Formula  System  Functional  Length of the new Si-C bond in the product [Å]  Length of the new H-C bond in the product [Å]
otherwise H-covered 4H-SiC(000-1)  reaction SiH2Cl2(g) → SiHCl2* + H* (dissociative adsorption) at two neighbouring top atoms (bare C and bare C), lateral cell area of 0.98 nm²  r2SCAN+rVV10  1.84  1.10